First-principles data

When the reaction [C4H9O3P]H* + RuCp2 → [C4H9O3P]Ru(C5H5)* + CpH (RuCp2 = bis(cyclopentadienyl)ruthenium) at a full inhibitor layer of butylphosphonic acid (bound by BuPO3H2 → PC4H10O3* + ½ H2; 5.4 per nm²) on bare Cu(111) surface (1.48 nm² cell, gas at 10 Pa) is calculated with transition-state theory on r2SCAN+rVV10 (remark: not checked against measurements; from a constrained structure, not a true saddle; the final products' energy is unknown; with estimated vibrations), the log₁₀ of the net reaction rate per surface site (s⁻¹) at 150 °C, side reactions ignored is -68.3, the log₁₀ of the net reaction rate per surface site (s⁻¹) at 250 °C, side reactions ignored is -55.2 and the log₁₀ of the net reaction rate per surface site (s⁻¹) at 350 °C, side reactions ignored is -46.3. We ran r²SCAN on an In atom (bonded to 6 O; 3.69 Å from the defect) at interstitial H (charge +1; as a hydroxyl; nearest metals In at 2.6 Å, Ga at 2.8 Å, In at 2.8 Å, Ga at 3.0 Å and Ga at 3.0 Å) in amorphous In-Ga oxide (In:Ga = 1:1) (remark: not checked against measurements; a learned potential made the glass; without the cell's charged background, about 0.2 eV higher per unit of positive charge; with the core hole its sign may differ) and found that its initial-state In 1s core-level binding energy shift relative to the In average in the defect-free film is 0.26 eV and its In 1s binding energy shift in the initial-state approximation, relative to the same atom without the defect is -0.03 eV.